Simulation summary

Tl3AsSe3 [R3m] by DFT-PBE => directionally averaged hole effective mass (harmonic mean) 0.403 m_e
PtPdTe2Se2 [Pm] by LAK (remark: doubtful: it includes the strain energy of another functional's geometry) => formation energy from the elements -0.2 eV atom⁻¹
Sn2Cd2SeTe3 [Pmm2] by DFT (r2SCAN) => N(E) within ~0.2 eV of E_F 0.170 states/eV per atom
AgBr (silver bromide), 2D slab, constrained to the AgI lattice by DFT-PBEsol => EA 4.4 eV
Ti2WPdSi4 (titanium tungsten palladium silicide) [Pm] by MACE-MPA-0 (machine-learned potential) (remark: doubtful: it relaxed to a cell whose proportions differ from the given one's by over 8%) => formation energy from the elements -0.4 eV atom⁻¹
SnSe2, sheet by hybrid DFT (HSE06) => EA 5.0 eV
tetragonal LaOBiS2, uniaxially strained by +1.5% along [110], zero transverse strain by PBE+D3(BJ) => mean nearest-neighbor separation 2.524 angstrom, shortest S–X distance (X in the first shell) 2.503 angstrom, distance from sulfur to the furthest atom in its first coordination sphere 2.901 angstrom
PbSi7C4 [P3m1] by AM05 => N(E) within ~0.4 eV of E_F 0.189 states/eV per atom
NbZn2 intermetallic [Fd-3m] by MS2 => formation energy from the elements -0.2 eV atom⁻¹
Ge3Si5C4 [Pm], at 15 GPa by DFT-PBE => N(E) within ~0.4 eV of E_F 0.176 states/eV per atom
Ba2BiTaO6 [P4/mmm] by AM05 => N(E) within ~0.2 eV of E_F 0.091 states/eV per atom
Cs4PbSnSe6 (cesium lead tin selenide) [Cm], +1% biaxial strain parallel to (001) by DFT-PBE => strain-induced change in total energy 0.410 meV/atom, average in-plane normal stress (+ tensile, − compressive) 0.178 GPa
rock-salt PbSe [Fm-3m] by r²SCAN+rVV10 => calculated electronic band gap 0.6 eV; vs experiment: band gap = 0.28 eV (cubic, 298 K)
Fe3Co3Si2 (iron cobalt silicide) [R3m], (0001) biaxial strain, ε_∥ = +1%, ε_⊥ = 0 by MACE-MPA-0 (machine-learned potential) => strain-induced change in total energy 3.703 meV/atom, average in-plane normal stress (+ tensile, − compressive) 5.210 GPa
omega-Ti, pressure: 4 GPa by rev-vdW-DF2 (remark: doubtful: the average over energy may be far from the value at the Fermi level itself, and can even change the other way) => N(E) within ~0.2 eV of E_F 0.973 states/eV per atom
CdHgSTe [P3m1] by PET-OMat-S+D3(BJ) (machine-learned potential) => elastic stiffness constant C11 59.33 GPa, elastic stiffness constant C12 43.02 GPa, elastic stiffness constant C13 33.65 GPa, elastic stiffness constant C33 81.98 GPa, elastic stiffness constant C44 0.42 GPa
Na4RhO4 (sodium rhodium oxide) [I4/m] by DFT-PBE => net spin moment 0.3 μB/atom
IrNiSi4 (iridium nickel silicide) [R-3m], pressure: 2.5 GPa by DFT-PBE => cell volume per atom 15 Å^3/atom
Al2NP [P-4m2] by DFT (LDA) => polycrystalline shear modulus in the Voigt-Reuss-Hill approximation 67.81 GPa, Hill Young's modulus E_H 173.1 GPa, elastic stiffness constant C11 240.9 GPa, elastic stiffness constant C12 68.99 GPa, elastic stiffness constant C13 100.8 GPa
Pt7NiGe2Si6 [Pm], ε_[100] = +0.8%, uniaxial by DFT-PBE => N(E) within ~0.4 eV of E_F 0.263 states/eV per atom
MgGeN2 [P3m1], ε_[0001] = -1.5%, uniaxial by DFT-PBEsol => lowest optical phonon frequency at Γ (imaginary shown as negative) 155.1 1/cm
CoNiCu intermetallic [I4mm], +1% biaxial strain parallel to (100) by DFT-PBEsol => cell volume per atom 11 Å^3/atom
Cs2KCo3F9 (cesium potassium cobalt fluoride) [P6_3/mmc] by PBE+U => cell volume per atom 16 Å^3/atom
Ti2CGe MAX phase [P6_3/mmc], ε_[0001] = +3%, uniaxial by DFT (r2SCAN) => average strain perpendicular to the loading direction -0.746 %